Computed values

the gas-phase dissociative electron attachment e⁻ + IrH(CO)3 → Ir(CO)3 + H⁻ / CCSD(T)//ωB97X-D3(BJ) (remark: not checked against measurements) / thermochemical threshold Eth(0 K) 2.68 eV
the gas-phase dissociative ionization e⁻ + Ga(NEt2)2 → Ga(NEt2)⁺ + NEt2 + 2 e⁻ / B2GP-PLYP-D3(BJ)//ωB97X-D3(BJ) (remark: not checked against measurements) / thermochemical threshold Eth(0 K) 8.34 eV